Crystal; Method; Remark; d(P–C) at the transition state for the bond being cleaved [Å]; abs(ν_imag) at the TS, rigid slab [cm-1]; Q_ads^TS (Bader, net) [e]; Zero-point energy contribution to the forward activation barrier [eV]
the reaction P(CH3)2* → PCH3* + CH3* on Al/Cu-terminated θ-CuAl2(101); rev-vdW-DF2; the surface itself rearranges; 2.45; 248; -0.97; -0.06